Computed values

strontium gallate (#5)
functional: r²SCAN
calculated density: 4.74 g/cm^3
formation energy ΔEcp relative to the most competing phases: 25 meV per atom
atomisation energy per atom: 5.09 eV/atom

S4 Tm3 (#65)
functional: r2SCAN+rVV10
calculated density: 6.76 g/cm^3
formation energy ΔEcp relative to the most competing phases: 5 meV per atom
total DOS at the Fermi energy: 0.21 per eV per atom

Au1 Ba2 Pt5 (#10)
functional: r²SCAN
calculated density: 11.98 g/cm^3
formation energy ΔEcp relative to the most competing phases: 45 meV per atom
atomisation energy per atom: 5.14 eV/atom
total DOS at the Fermi energy: 0.41 per eV per atom

O8 Pt2 Sn1 Zn2 (#36)
functional: r²SCAN
calculated density: 8.47 g/cm^3
formation energy ΔEcp relative to the most competing phases: 45 meV per atom
atomisation energy per atom: 4.29 eV/atom

Ca1 N2 O2 Sc3 (#166)
functional: r²SCAN
calculated density: 4.15 g/cm^3
formation energy ΔEcp relative to the most competing phases: 18 meV per atom
atomisation energy per atom: 6.42 eV/atom
total DOS at the Fermi energy: 0.14 per eV per atom

LiMgPt6 (Fm-3m)
functional: r²SCAN
calculated density: 16.91 g/cm^3
formation energy ΔEcp relative to the most competing phases: 19 meV per atom
atomisation energy per atom: 5.19 eV/atom
total DOS at the Fermi energy: 0.73 per eV per atom

scandium tribromide (#148)
functional: r2SCAN+rVV10
calculated density: 3.95 g/cm^3
formation energy ΔEcp relative to the most competing phases: -342 meV per atom
atomisation energy per atom: 4.12 eV/atom
expt.: density 3.914 g/cm³, cohesive energy 3.68 eV per atom (heats of formation)

PrNiC2 (Amm2)
functional: r²SCAN
calculated density: 6.87 g/cm^3
formation energy ΔEcp relative to the most competing phases: -60 meV per atom
total DOS at the Fermi energy: 0.41 per eV per atom